Computed values

Task: estimate the PBEsol result for a neutral S vacancy (VS) (6-fold site) in a sheet of LiTa₂S₄ (28-atom supercell) (remark: doubtful).
Answer: work function 5.5 eV

Q: What does r²SCAN give for the (0 1 0) surface of HfZrN₂ (space group C2/m) (4.8 Å thick)?
A: The work function is 3.4 eV.